Computed values

With DFT (r2SCAN), we obtain for Ni2PdSn in Fm-3m a ⟨V_Bader⟩(Ni) of 11.7 Å3, a ⟨V_Bader⟩(Pd) of 15.8 Å3 and a ⟨V_Bader⟩(Sn) of 15.8 Å3.